First-principles data

Formula; System; Theory; Remark; Interatomic distance of the I-Ru bond (adsorbate to substrate) [Å]; Vertical distance above the highest heavy atom of the adsorbate-free surface [Å]
bare (110) face of RuAl; I atom (bonded to 2 Ru of the surface) of reacted HI (split into I (on Ru) and H (on Ru)), surface coverage 1.00 nm⁻²; r²SCAN+rVV10; other products may be lower; 2.70; 2.3